Relaxed structures from a DFT study of interstitial H near the interface of pseudomorphic Al0.5Ga0.5N on GaN(0001)

They can include metastable forms and reference structures, such as a clean host or a free molecule. Learned potentials proposed many of the starting structures, and made any amorphous part.

A periodic cell (Al80Ga240HN320, charge -1), relaxed in HSE06:
641
Lattice="12.7344 11.0283 0 -12.7344 11.0283 0 0 0 25.6158" pbc="T T T"
N -4.78 4.594 0.684
N -1.59 4.596 0.725
N 1.592 4.64 0.745
N 4.779 4.598 0.723
N -6.37 7.349 0.683
N -3.183 7.354 0.73
N -0.007 7.359 0.688
N 3.19 7.362 0.732
N 6.367 7.353 0.685
N -11.142 10.112 0.725
N -7.957 10.101 0.688
N -4.774 10.11 0.73
N -1.596 10.111 0.683
N 1.593 10.112 0.73
N 4.775 10.111 0.683
N 7.96 10.111 0.73
N 11.135 10.101 0.686
N -9.513 12.845 0.745
N -6.356 12.868 0.732
N -3.183 12.866 0.683
N 0.002 12.867 0.728
N 3.18 12.865 0.683
N 6.365 12.869 0.728
N 9.538 12.865 0.686
N -4.775 15.623 0.684
N -1.589 15.624 0.729
N 1.589 15.621 0.683
N 4.775 15.624 0.729
N -3.182 18.379 0.728
N -0.002 18.378 0.684
N 3.184 18.381 0.729
N -0.034 1.819 0.774
Ga -3.185 3.673 1.332
Ga 3.173 3.671 1.342
Ga -4.78 6.43 1.333
Ga -1.585 6.433 1.346
Ga 4.778 6.434 1.345
Ga 1.587 6.451 1.349
Ga -9.548 9.198 1.346
Ga -6.373 9.185 1.334
Ga -3.18 9.193 1.348
Ga -0.008 9.189 1.334
Ga 3.191 9.195 1.347
Ga 6.362 9.188 1.334
Ga 9.555 9.19 1.347
Ga -7.947 11.936 1.349
Ga -1.597 11.945 1.334
Ga 1.596 11.949 1.348
Ga 4.77 11.945 1.334
Ga 11.122 11.936 1.345
Ga -4.769 11.952 1.347
Ga 7.96 11.952 1.347
Ga -6.366 14.707 1.345
Ga -3.189 14.702 1.335
Ga 0.005 14.707 1.348
Ga 3.178 14.701 1.335
Ga 6.372 14.708 1.348
Ga -4.781 17.458 1.333
Ga -1.587 17.465 1.348
Ga 1.586 17.46 1.334
Ga 4.779 17.465 1.348
Ga -0.004 20.22 1.332
Ga 0.014 3.674 1.351
Ga -11.138 11.962 1.351
N -3.187 3.675 3.298
N -0.001 3.679 3.317
N 3.185 3.678 3.312
N -4.778 6.432 3.297
N -1.591 6.436 3.307
N 1.59 6.446 3.317
N 4.777 6.436 3.307
N -9.549 9.191 3.307
N -6.368 9.186 3.299
N -3.182 9.192 3.306
N -0.004 9.193 3.299
N 3.186 9.196 3.307
N 6.364 9.19 3.298
N 9.55 9.189 3.307
N -11.142 11.946 3.316
N -7.949 11.94 3.317
N -4.77 11.948 3.307
N -1.593 11.948 3.297
N 1.593 11.95 3.306
N 4.772 11.948 3.297
N 7.956 11.948 3.307
N 11.129 11.94 3.313
N -6.364 14.706 3.307
N -3.185 14.704 3.298
N 0.002 14.705 3.306
N 3.181 14.704 3.297
N 6.368 14.706 3.306
N -4.778 17.46 3.298
N -1.591 17.462 3.306
N 1.589 17.46 3.297
N 4.777 17.462 3.306
N -0.003 20.217 3.298
Ga -0.005 1.836 3.928
Ga -4.774 4.595 3.933
Ga -1.593 4.595 3.931
Ga 1.592 4.6 3.931
Ga 4.775 4.596 3.933
Ga -6.366 7.352 3.934
Ga -3.185 7.351 3.93
Ga -0.002 7.357 3.939
Ga 3.185 7.356 3.935
Ga 6.367 7.353 3.933
Ga -11.144 10.11 3.931
Ga -7.957 10.106 3.939
Ga -4.777 10.109 3.93
Ga -1.592 10.111 3.934
Ga 1.59 10.109 3.931
Ga 4.776 10.111 3.934
Ga 7.957 10.109 3.931
Ga 11.141 10.107 3.938
Ga -9.547 12.865 3.931
Ga -6.364 12.866 3.935
Ga -3.182 12.867 3.934
Ga -0.001 12.866 3.931
Ga 3.183 12.867 3.934
Ga 6.364 12.866 3.931
Ga 9.548 12.867 3.938
Ga -4.776 15.624 3.933
Ga -1.593 15.623 3.931
Ga 1.592 15.624 3.934
Ga 4.774 15.623 3.931
Ga -3.186 18.379 3.931
Ga 0 18.382 3.933
Ga 3.182 18.381 3.93
N -0.003 1.837 5.894
N -4.777 4.596 5.894
N -1.595 4.596 5.895
N 1.591 4.597 5.896
N 4.777 4.597 5.896
N -6.368 7.351 5.895
N -3.186 7.353 5.892
N -0.003 7.355 5.899
N 3.185 7.355 5.897
N 6.368 7.353 5.894
N -11.144 10.107 5.895
N -7.959 10.106 5.899
N -4.776 10.109 5.893
N -1.593 10.111 5.895
N 1.591 10.11 5.893
N 4.775 10.111 5.895
N 7.958 10.109 5.893
N 11.141 10.107 5.898
N -9.55 12.866 5.896
N -6.365 12.867 5.897
N -3.183 12.867 5.895
N -0.001 12.866 5.893
N 3.183 12.867 5.894
N 6.365 12.867 5.893
N 9.547 12.867 5.898
N -4.775 15.624 5.894
N -1.592 15.623 5.892
N 1.591 15.623 5.894
N 4.774 15.623 5.892
N -3.185 18.38 5.893
N 0 18.38 5.894
N 3.182 18.379 5.892
Ga -3.185 3.677 6.525
Ga -0.001 3.676 6.521
Ga 3.183 3.676 6.521
Ga -4.776 6.433 6.524
Ga -1.594 6.433 6.525
Ga 1.591 6.434 6.523
Ga 4.775 6.434 6.526
Ga -9.553 9.189 6.525
Ga -6.367 9.19 6.526
Ga -3.185 9.19 6.524
Ga -0.001 9.192 6.526
Ga 3.183 9.192 6.526
Ga 6.367 9.191 6.524
Ga 9.549 9.189 6.525
Ga -11.144 11.947 6.521
Ga -7.959 11.947 6.523
Ga -4.775 11.947 6.526
Ga -1.592 11.948 6.525
Ga 1.59 11.947 6.525
Ga 4.775 11.948 6.525
Ga 7.957 11.947 6.525
Ga 11.142 11.947 6.523
Ga -6.367 14.705 6.526
Ga -3.184 14.705 6.525
Ga -0.001 14.704 6.525
Ga 3.183 14.705 6.525
Ga 6.366 14.705 6.524
Ga -4.776 17.462 6.524
Ga -1.593 17.461 6.524
Ga 1.591 17.461 6.524
Ga 4.774 17.461 6.524
Ga 0 20.218 6.525
N -3.186 3.676 8.485
N -0.002 3.676 8.485
N 3.183 3.677 8.483
N -4.777 6.433 8.484
N -1.594 6.434 8.487
N 1.591 6.435 8.484
N 4.775 6.434 8.487
N -9.552 9.189 8.487
N -6.367 9.19 8.485
N -3.185 9.19 8.486
N -0.001 9.192 8.485
N 3.182 9.192 8.487
N 6.366 9.191 8.484
N 9.548 9.189 8.486
N -11.144 11.946 8.485
N -7.959 11.947 8.483
N -4.775 11.947 8.487
N -1.592 11.948 8.484
N 1.59 11.948 8.486
N 4.774 11.948 8.484
N 7.956 11.947 8.487
N 11.141 11.947 8.483
N -6.368 14.704 8.487
N -3.184 14.704 8.484
N -0.001 14.704 8.486
N 3.183 14.704 8.484
N 6.365 14.704 8.486
N -4.776 17.461 8.484
N -1.593 17.461 8.486
N 1.591 17.461 8.483
N 4.774 17.461 8.486
N -0.001 20.217 8.484
Ga -0.002 1.837 9.115
Ga -4.776 4.596 9.116
Ga -1.594 4.594 9.117
Ga 1.592 4.596 9.112
Ga 4.773 4.594 9.117
Ga -6.367 7.352 9.116
Ga -3.186 7.352 9.118
Ga 0 7.353 9.114
Ga 3.181 7.352 9.117
Ga 6.367 7.353 9.116
Ga -11.145 10.109 9.117
Ga -7.959 10.11 9.114
Ga -4.777 10.108 9.119
Ga -1.592 10.11 9.116
Ga 1.589 10.109 9.119
Ga 4.775 10.11 9.116
Ga 7.956 10.108 9.118
Ga 11.142 10.11 9.114
Ga -9.551 12.867 9.112
Ga -6.369 12.865 9.117
Ga -3.183 12.867 9.116
Ga -0.002 12.866 9.119
Ga 3.183 12.867 9.116
Ga 6.364 12.866 9.119
Ga 9.55 12.867 9.114
Ga -4.775 15.624 9.116
Ga -1.594 15.623 9.118
Ga 1.592 15.624 9.116
Ga 4.773 15.623 9.118
Ga -3.186 18.379 9.118
Ga 0 18.38 9.115
Ga 3.181 18.379 9.118
N -0.004 1.836 11.076
N -4.776 4.596 11.073
N -1.596 4.594 11.078
N 1.593 4.597 11.071
N 4.772 4.594 11.078
N -6.367 7.353 11.073
N -3.188 7.351 11.079
N 0 7.354 11.072
N 3.18 7.351 11.078
N 6.369 7.354 11.073
N -11.147 10.107 11.077
N -7.958 10.11 11.072
N -4.779 10.108 11.079
N -1.591 10.111 11.074
N 1.588 10.108 11.08
N 4.776 10.111 11.074
N 7.955 10.108 11.079
N 11.143 10.11 11.072
N -9.55 12.867 11.07
N -6.37 12.865 11.078
N -3.182 12.867 11.074
N -0.004 12.865 11.08
N 3.184 12.867 11.074
N 6.363 12.865 11.079
N 9.551 12.867 11.072
N -4.774 15.625 11.073
N -1.595 15.621 11.079
N 1.592 15.624 11.074
N 4.771 15.621 11.079
N -3.187 18.378 11.078
N 0.001 18.381 11.073
N 3.18 18.378 11.079
Ga -3.188 3.675 11.715
Ga 0 3.677 11.702
Ga 3.18 3.675 11.713
Ga -4.779 6.432 11.716
Ga -1.592 6.434 11.704
Ga 1.588 6.432 11.713
Ga 4.776 6.434 11.704
Ga -9.55 9.191 11.703
Ga -6.371 9.188 11.715
Ga -3.183 9.191 11.706
Ga -0.004 9.189 11.716
Ga 3.184 9.192 11.705
Ga 6.363 9.189 11.716
Ga 9.551 9.191 11.704
Ga -11.142 11.948 11.701
Ga -7.963 11.946 11.713
Ga -4.775 11.948 11.705
Ga -1.595 11.946 11.717
Ga 1.592 11.948 11.707
Ga 4.771 11.946 11.717
Ga 7.959 11.948 11.704
Ga 11.139 11.946 11.713
Ga -6.367 14.705 11.704
Ga -3.187 14.703 11.716
Ga 0 14.705 11.706
Ga 3.18 14.703 11.717
Ga 6.367 14.705 11.706
Ga -4.779 17.46 11.716
Ga -1.591 17.462 11.705
Ga 1.588 17.459 11.716
Ga 4.776 17.462 11.705
Ga -0.004 20.217 11.714
N -3.216 3.659 13.681
N 0.029 3.694 13.655
N 3.153 3.659 13.679
N -4.807 6.416 13.683
N 1.56 6.417 13.68
N -1.563 6.452 13.657
N 4.805 6.452 13.657
N -9.521 9.207 13.657
N -6.398 9.172 13.682
N -3.154 9.208 13.66
N -0.032 9.174 13.683
N 3.213 9.209 13.659
N 6.335 9.174 13.683
N 9.579 9.208 13.658
N -7.99 11.929 13.679
N -1.623 11.93 13.684
N 4.744 11.93 13.684
N 11.11 11.929 13.68
N -11.113 11.964 13.655
N -4.745 11.965 13.659
N 1.621 11.965 13.661
N 7.987 11.965 13.658
N -6.337 14.722 13.657
N -3.214 14.686 13.683
N 0.03 14.721 13.661
N 3.152 14.686 13.684
N 6.396 14.722 13.66
N -4.806 17.444 13.682
N 1.56 17.443 13.683
N -1.563 17.478 13.659
N 4.805 17.479 13.659
N -0.032 20.2 13.681
Ga 0.001 1.839 14.274
Al -4.779 4.595 14.265
Ga -1.591 4.597 14.276
Al 1.589 4.595 14.26
Ga 4.777 4.597 14.276
Al -6.37 7.352 14.266
Ga -3.183 7.354 14.278
Al -0.003 7.352 14.263
Ga 3.185 7.354 14.276
Al 6.365 7.352 14.264
Ga -11.141 10.11 14.275
Al -7.961 10.108 14.262
Ga -4.774 10.111 14.28
Al -1.594 10.108 14.267
Ga 1.593 10.11 14.28
Al 4.773 10.108 14.266
Ga 7.96 10.111 14.279
Al 11.14 10.108 14.262
Al -9.553 12.866 14.26
Ga -6.366 12.867 14.276
Al -3.186 12.865 14.266
Ga 0.001 12.867 14.281
Al 3.181 12.865 14.267
Ga 6.368 12.867 14.28
Al 9.548 12.865 14.263
Al -4.777 15.623 14.264
Ga -1.59 15.624 14.28
Al 1.589 15.622 14.266
Ga 4.777 15.625 14.28
Ga -3.182 18.382 14.279
Al -0.003 18.379 14.264
Ga 3.185 18.381 14.278
N 0.027 1.854 16.228
N -4.811 4.577 16.159
N -1.566 4.613 16.231
N 1.558 4.577 16.153
N 4.805 4.613 16.231
N -6.401 7.334 16.161
N -0.034 7.335 16.157
N 6.335 7.335 16.158
N -3.158 7.37 16.235
N 3.211 7.37 16.231
N -11.115 10.124 16.231
N -7.992 10.09 16.156
N -4.749 10.126 16.236
N -1.625 10.09 16.162
N 1.619 10.125 16.237
N 4.742 10.09 16.162
N 7.987 10.126 16.236
N 11.108 10.09 16.156
N -9.584 12.847 16.153
N -3.217 12.847 16.162
N 3.15 12.847 16.163
N 9.516 12.847 16.156
N -6.339 12.882 16.231
N 0.027 12.882 16.238
N 6.394 12.882 16.237
N -4.807 15.605 16.158
N -1.564 15.639 16.236
N 1.558 15.604 16.162
N 4.802 15.639 16.237
N -3.155 18.397 16.235
N -0.034 18.36 16.159
N 3.211 18.396 16.234
Ga -3.196 3.67 16.803
Al 0.004 3.68 16.794
Ga 3.174 3.671 16.799
Ga -4.786 6.428 16.807
Al -1.588 6.438 16.798
Ga 1.581 6.429 16.802
Al 4.78 6.439 16.797
Al -9.545 9.193 16.798
Ga -6.379 9.186 16.808
Al -3.18 9.194 16.803
Ga -0.011 9.183 16.809
Al 3.188 9.192 16.804
Ga 6.358 9.185 16.807
Al 9.556 9.194 16.802
Ga -7.969 11.942 16.802
Ga -1.603 11.941 16.809
Al 1.596 11.949 16.804
Ga 4.765 11.941 16.809
Ga 11.131 11.942 16.802
Al -11.138 11.95 16.794
Al -4.773 11.951 16.803
Al 7.964 11.951 16.802
Al -6.361 14.706 16.797
Ga -3.194 14.698 16.807
Al 0.004 14.707 16.803
Ga 3.173 14.698 16.808
Al 6.371 14.707 16.802
Ga -4.785 17.456 16.805
Al -1.588 17.464 16.802
Ga 1.581 17.456 16.806
Al 4.78 17.464 16.802
Ga -0.012 20.213 16.802
N 0.03 3.698 18.682
N -1.559 6.458 18.689
N 4.81 6.46 18.687
N -9.513 9.208 18.688
N -3.152 9.212 18.696
N 3.216 9.208 18.697
N 9.585 9.211 18.695
N -11.11 11.965 18.682
N -4.744 11.968 18.696
N 1.625 11.965 18.697
N 7.993 11.968 18.695
N -6.328 14.722 18.687
N 0.034 14.723 18.696
N 6.399 14.723 18.695
N -1.559 17.48 18.695
N 4.809 17.48 18.695
N -3.221 3.657 18.757
N 3.154 3.66 18.751
N -4.809 6.416 18.764
N 1.559 6.417 18.755
N -6.402 9.174 18.765
N -0.033 9.17 18.766
N 6.336 9.174 18.764
N -7.991 11.929 18.755
N -1.625 11.928 18.767
N 4.743 11.928 18.766
N 11.108 11.928 18.755
N -3.214 14.685 18.764
N 3.151 14.685 18.766
N -4.807 17.444 18.762
N 1.559 17.442 18.763
N -0.037 20.198 18.756
Ga 0.006 1.843 19.326
Al -4.783 4.592 19.335
Ga -1.589 4.603 19.323
Al 1.585 4.592 19.324
Ga 4.79 4.605 19.322
Al -0.004 7.345 19.339
Al -6.375 7.351 19.337
Ga -3.176 7.358 19.336
Ga 3.188 7.352 19.341
Al 6.361 7.35 19.333
Ga -11.135 10.109 19.323
Al -7.968 10.111 19.339
Ga -4.77 10.116 19.339
Al -1.599 10.104 19.338
Ga 1.599 10.111 19.34
Al 4.768 10.104 19.337
Ga 7.968 10.115 19.338
Al 11.137 10.109 19.337
Al -9.558 12.864 19.324
Ga -6.365 12.871 19.341
Al -3.193 12.862 19.337
Ga 0.007 12.869 19.338
Al 3.177 12.861 19.337
Ga 6.376 12.87 19.338
Al 9.547 12.863 19.337
Al -4.781 15.62 19.333
Ga -1.584 15.628 19.337
Al 1.585 15.62 19.336
Ga 4.783 15.628 19.337
Ga -3.175 18.387 19.337
Al -0.007 18.377 19.334
Ga 3.191 18.386 19.335
N -4.816 4.577 21.225
N 1.555 4.571 21.204
N -6.406 7.336 21.228
N -0.032 7.325 21.23
N 6.337 7.338 21.224
N -8 10.097 21.229
N -1.627 10.086 21.229
N 4.739 10.086 21.229
N 11.11 10.094 21.227
N -9.591 12.849 21.204
N -3.222 12.844 21.229
N 3.147 12.844 21.228
N 9.519 12.847 21.227
N -4.804 15.605 21.224
N 1.556 15.601 21.227
N -0.036 18.357 21.224
N 0.029 1.856 21.273
N -1.579 4.623 21.27
N 4.827 4.626 21.266
N -3.158 7.374 21.295
N 3.21 7.363 21.299
N -11.113 10.11 21.269
N -4.749 10.129 21.298
N 1.621 10.123 21.299
N 7.992 10.129 21.297
N -6.345 12.885 21.299
N 0.029 12.881 21.298
N 6.397 12.883 21.298
N -1.56 15.639 21.296
N 4.803 15.64 21.296
N -3.151 18.401 21.296
N 3.214 18.394 21.294
Al -0.009 3.686 21.841
Ga 3.191 3.682 21.835
Al -11.14 11.937 21.84
Ga -3.195 3.673 21.865
Ga -4.789 6.43 21.866
Al -1.59 6.437 21.866
Ga 1.58 6.4 21.895
Al 4.785 6.439 21.865
Al -9.548 9.193 21.865
Ga -6.387 9.192 21.87
Al -3.183 9.195 21.869
Ga -0.01 9.174 21.871
Al 3.187 9.184 21.872
Ga 6.36 9.186 21.867
Al 9.561 9.198 21.869
Ga -1.605 11.938 21.867
Al 1.596 11.945 21.869
Ga 4.765 11.938 21.867
Ga -7.994 11.956 21.895
Al -4.781 11.954 21.872
Al 7.971 11.953 21.87
Ga 11.146 11.951 21.888
Al -6.359 14.711 21.864
Ga -3.194 14.698 21.867
Al 0.005 14.705 21.868
Ga 3.172 14.697 21.866
Al 6.371 14.707 21.868
Ga -4.784 17.457 21.866
Al -1.586 17.464 21.867
Ga 1.581 17.456 21.866
Al 4.779 17.464 21.868
Ga -0.01 20.213 21.864
N -0.04 3.731 23.699
N 3.242 3.711 23.747
N -11.117 11.888 23.699
N -3.236 3.66 23.822
N -4.816 6.418 23.825
N 1.557 6.364 23.846
N -1.57 6.466 23.76
N 4.825 6.474 23.758
N -9.513 9.196 23.76
N -6.412 9.18 23.827
N -3.155 9.216 23.764
N -0.033 9.16 23.828
N 3.217 9.2 23.766
N 6.339 9.178 23.825
N 9.59 9.214 23.764
N -1.628 11.924 23.825
N 4.74 11.925 23.825
N 11.126 11.939 23.837
N -8.038 11.954 23.846
N -4.752 11.972 23.765
N 1.626 11.963 23.764
N 7.998 11.971 23.764
N -6.309 14.729 23.757
N -3.211 14.683 23.825
N 0.036 14.721 23.762
N 3.148 14.682 23.825
N 6.396 14.724 23.762
N -4.804 17.445 23.825
N 1.557 17.437 23.824
N -1.557 17.476 23.762
N 4.81 17.478 23.762
N -0.042 20.184 23.821
Ga 0.098 1.896 24.418
Al 1.595 4.435 24.445
Al -4.786 4.595 24.399
Ga -1.602 4.605 24.378
Ga 4.806 4.614 24.373
Al 0.007 7.324 24.402
Ga 3.174 7.326 24.39
Al -6.377 7.357 24.399
Ga -3.182 7.36 24.391
Al 6.368 7.358 24.399
Ga -11.14 10.099 24.378
Al -7.981 10.132 24.401
Ga -4.779 10.119 24.391
Al -1.595 10.101 24.399
Ga 1.597 10.102 24.391
Al 4.769 10.101 24.399
Ga 7.97 10.118 24.391
Al 11.147 10.124 24.399
Ga -6.395 12.873 24.39
Al -3.194 12.862 24.399
Ga 0.004 12.865 24.39
Al 3.179 12.861 24.399
Ga 6.375 12.868 24.39
Al 9.564 12.866 24.399
Al -9.689 12.952 24.445
Al -4.771 15.622 24.399
Ga -1.585 15.624 24.391
Al 1.588 15.619 24.399
Ga 4.779 15.625 24.391
Ga -3.174 18.388 24.39
Al -0.006 18.375 24.399
Ga 3.19 18.382 24.391
H 1.618 2.774 25.054
